Within LDA, Pt5NiGe2Si2 in Cm, monoclinic (-2% biaxial strain in the (001) plane) (remark: doubtful) is found to have an energy relative to the unstrained cell of 10.89 meV/atom.

La2YLuO6 in P3m1, trigonal was studied in PBE, where its mean electron mass equals 1.67 m_e.

CrB-type YGe in Cmcm was studied in LDA, where its volume equals 21.4 Å³/atom.

Within PBEsol, HgTiO3 in R-3c (+2% uniaxial strain along [1-100]) is found to have a mean transverse strain of -0.687 %.

ZnSnO2 in P4mm, tetragonal was studied in rSCAN (remark: doubtful), where its mean electron mass equals 0.54 m_e.

Within PBEsol, ordered Cd0.5Hg0.5S in P-4m2, tetragonal (+1% uniaxial strain along [110]) is found to have a calculated band gap of 0.17 eV.

YPb3 in Pm-3m, cubic was studied in r2SCAN (remark: without LO-TO splitting), where its top optical phonon equals 119 cm-1.

CoPdSi4 in R-3m, rhombohedral (-1% uniaxial strain along [0001]) was studied in PET-MAD-S 1.6 (machine-learned potential), where its volume equals 14.1 Å³/atom.